low-density a-InGaZnO4 model with ρ = 4.75 g·cm⁻³, O atom (bonded to 3 In; 3.28 Å from the defect) at an O vacancy holding one H (charge -1; as H on metal; the missing O was bonded to 2 In and 1 Ga; nearest metals Ga at 1.7 Å, In at 2.6 Å, Ga at 3.2 Å, Zn at 3.3 Å and In at 3.5 Å) by r2SCAN (remark: such values missed their lab check; a learned potential made the glass; it may ionize in a larger cell; metals trap two of the electrons, and in HSE06 such forms are almost never as stable as charge +1) → oxygen-17 quadrupolar coupling C_Q 4.07 MHz, EFG asymmetry parameter η 0.70
amorphous SiO2 with 4.1×10¹⁴ OH/cm², MoCl5 adsorbed on a full inhibitor layer of bis(dimethylamino)dimethylsilane (bound by SiMe2(NMe2)2 + H* → SiC4H12N* + C2H7N; 2.1 per nm²), simulation cell cross-section 1.45 nm² by r2SCAN+rVV10 (remark: one patch of a glass that a learned potential made; the slab has a lower form) → shortest distance from the molecule's Mo to an inhibitor's N 2.49 angstrom, height of the precursor's Mo relative to the undisturbed layer's topmost non-H atom 2.3 angstrom, net QTAIM (Bader) charge of the adsorbed species -0.22 e